Calculated properties

With r2SCAN and HSE06, we obtain for monoclinic NaCu$_3$F$_7$ (C2/c) a highest infrared-active longitudinal optical mode frequency of 618 cm^-1. With r2SCAN+rVV10, we obtain for monoclinic TlTbP$_2$Se$_6$ (P2$_1$) (at 600 K) a cubic anharmonicity of the forces at classical thermal amplitudes as a percentage of the harmonic term of 25, a four-phonon percentage of the total scattering rate of heat-carrying phonons of 16 and a coherence contribution to lattice thermal conductivity in percent of 32. With r2SCAN+U, we obtain for rhombohedral Sr$_3$Ni$_2$O$_6$ (R-3c) a calculated electronic band gap of 1.7 eV. Calculations on free carriers (electrons) in cubic Ca$_2$RuH$_6$ (Fm-3m) with HSE06 with spin–orbit coupling yield a peak τ-scaled power factor σS²/τ at room temperature of 10 ×10¹⁰ W/(m K² s), a peak τ-scaled power factor σS²/τ at 600 K of 28 ×10¹⁰ W/(m K² s) and a peak τ-scaled power factor σS²/τ at 900 K of 47 ×10¹⁰ W/(m K² s). Calculations on fresnoite-type Ba$_2$VSi$_2$O$_8$ with r2SCAN+U and HSE06 yield a k²_max (thickness-shear mode) of 13.2 %, a maximum e$_{31}$,f of a clamped film of 0.54 C/m2 and a maximum energy harvesting figure of merit of 3.0 GPa. Calculations on orthorhombic CuTaS$_3$ (Pnma) with r2SCAN meta-GGA yield a r.m.s. amplitude of vibration of sulfur parallel to the a axis at 298 K of 0.091 Å, an rms vibrational amplitude of S in the b direction at 298 K of 0.084 Å and a square root of the c-axis mean-square displacement (MSD) of S at 298 K of 0.090 Å. With r2SCAN+rVV10, we obtain for orthorhombic VSe$_5$ (Cmcm) (at 300 K) (remark: metallic, and in good metals electrons carry most of the heat; the lattice part leaves out scattering by electrons, so may be too high) a κ$_{ph}$ of 4.5 W m⁻¹ K⁻¹, a monoisotopic lattice thermal conductivity of 4.6 W m⁻¹ K⁻¹, a lattice thermal conductivity at a crystallite size of 100 nm of 3.4 W m⁻¹ K⁻¹, a lattice thermal diffusivity α$_L$ of 2.7 mm²/s, an isochoric volumetric heat capacity of 1.64 MJ/(m³ K) and a heat-capacity-weighted anharmonic linewidth (% of frequency) of 1.8. With r2SCAN meta-GGA, we obtain for tetragonal SmRuAsO (P4/nmm) a Sm RMS displacement per axis at 0 K of 0.032 Å, a Ru RMS displacement per axis at 0 K of 0.034 Å, an As RMS displacement per axis at 0 K of 0.037 Å and an O RMS displacement per axis at 0 K of 0.054 Å. With r2SCAN+U, we obtain for MgGaVO4 (Imma, orthorhombic) (remark: has imaginary modes; without LO-TO splitting) a highest phonon wavenumber at q = 0 (without LO–TO splitting) of 723 cm^-1. Calculations on orthorhombic RbMgI$_3$ (Pnma) (at 300 K) with r2SCAN+rVV10 yield a frequency ω at which the normalized cumulative κ$_L$ reaches 50% of 28 cm^-1 and a frequency ω at which the normalized cumulative κ$_L$ reaches 90% of 75 cm^-1. With r2SCAN meta-GGA, we obtain for Ba2HfZrO6 (Fm-3m) (at 600 K) a κ$_{ph}$ of 2.6 W m⁻¹ K⁻¹, a monoisotopic lattice thermal conductivity of 2.6 W m⁻¹ K⁻¹, a lattice thermal conductivity at a crystallite size of 100 nm of 2.4 W m⁻¹ K⁻¹, a lattice thermal diffusivity α$_L$ of 0.97 mm²/s, an isochoric volumetric heat capacity of 2.67 MJ/(m³ K) and a heat-capacity-weighted anharmonic linewidth (% of frequency) of 6.9. With HSE06 hybrid DFT, we obtain for cubic Ga$_7$AlP$_8$ (F-43m) a high-frequency dielectric constant of 8.68, a refractive index of 2.95, a Δn of 0.000, a R (below E$_g$) of 0.243 and an electronic polarizability α$_e$ of 55.8 Å³ per formula unit. With r2SCAN meta-GGA, we obtain for monoclinic Sr$_2$Cu$_2$ZrS$_5$ (C2/m) a low-frequency dielectric constant of 26. Calculations on rhombohedral Sr$_3$PbNiO$_6$ (R-3c) with r2SCAN+U yield an atomic volume of 14 Å^3/atom. Calculations on hexagonal ZrBeSi (P6$_3$/mmc) with r2SCAN with spin–orbit coupling (remark: The undoped crystal's own electrons and holes change the coefficient by 10 μV/K or more up to 10²¹ per cm³ at 300 K, up to 10²¹ at 600 K and up to 10²¹ at 900 K, and the second set's often at heavier doping and lower temperature too. Those values, of which some even have their sign reversed, hang on the overlap, and on giving electrons and holes the same relaxation time. HSE06 gives these bands no gap) yield an intrinsic thermopower at room temperature with a scattering rate proportional to the density of states of -17 μV/K, an intrinsic thermopower at 600 K with a scattering rate proportional to the density of states of -28 μV/K and an intrinsic thermopower at 900 K with a scattering rate proportional to the density of states of -29 μV/K. Calculations on langasite-type Ba$_3$Ga$_3$NbSi$_2$O$_{14}$ with r2SCAN meta-GGA yield a square root of the c-axis mean-square displacement (MSD) of Si at 298 K of 0.071 Å, a 298 K rms displacement ⟨u_⊥c²⟩^(1/2) of silicon atoms of 0.072 Å, a square root of the c-axis mean-square displacement (MSD) of O at 298 K of 0.092 Å and a 298 K rms displacement ⟨u_⊥c²⟩^(1/2) of oxygen atoms of 0.100 Å.